DFT results

Compound	Symmetry	Case	Method	Result
CoNb2	I4/mcm, #140	(100)-oriented surface, spin polarisation off	r2SCAN	WF 4.03 eV
GaO2Tl	Ima2, #46	-	r2SCAN	modulus of rigidity (G) 19 GPa; Young's modulus 54 GPa
HgLa2S4	C2/m, #12	-	perturbation theory (r2SCAN)	electronic dielectric constant supplied to AMSET 5.6
As6Ca5Sn2	Pbam, #55	-	HSE06	calculated bandgap 0.85 eV
Bi2O6W	C2/m, #12	-	HSE06	calculated bandgap 3.21 eV
Ge3Mg2O8	C2/m, #12	-	HSE06, on the structure from r2SCAN	electronic contribution to the relative permittivity at the HSE06 level 3.20
scheelite-type CaMoO4	I41/a	-	r2SCAN	magnetization M 0.00 μ_B/atom
LiNb8O10	I41/amd, #141	-	r2SCANh	magnetization M 0.00 μ_B/atom